Computed values

[PW91] molybdenum cobalt boride (MoCo₂B₄) (Immm): DOS near E_F (about ±0.2 eV) = 0.276 states/eV per atom
[GGA-PBEsol] intermetallic Au₃Ag₂, (001) film, ~7 Å slab cut parallel to the {110} planes of the cubic parent structure: DOS near E_F (about ±0.2 eV) = 0.273 states/eV per atom
[GGA-PBEsol] (112̄0) Sc₂CuGeN₄ surface (P6̄m2), 8.5-Å-thick slab: DOS near E_F (about ±0.2 eV) = 0.131 states/eV per atom
[RPBE] magnesium manganese nitride (MgMnN₂) (I4̄2d), (110) surface, 9.6-Å-thick slab (remark: doubtful): DOS near E_F (about ±0.2 eV) = 0.652 states/eV per atom
[GGA-PBE] (110) L10 PtZn surface, 8.1-Å-thick slab (remark: doubtful): DOS near E_F (about ±0.2 eV) = 0.309 states/eV per atom
[LDA (VWN)] intermetallic IrCoAl₂, (110) film, around 8 angstroms thick, outermost aluminum swapped out for titanium: DOS near E_F (about ±0.2 eV) = 0.785 states/eV per atom
[WC] Mg (Fm-3m), (311) surface, 6.8 Å film: DOS near E_F (about ±0.2 eV) = 0.511 states/eV per atom
[GGA-PBEsol] (100) Zr₂CN surface (P4/nmm), 6.5-Å-thick slab: DOS near E_F (about ±0.2 eV) = 0.462 states/eV per atom